Q: What does r²SCAN give for Tm6Fe2Cd (Immm)?
A: The mass of Al taken up in step 1 relative to initial sample mass is 3.8 %.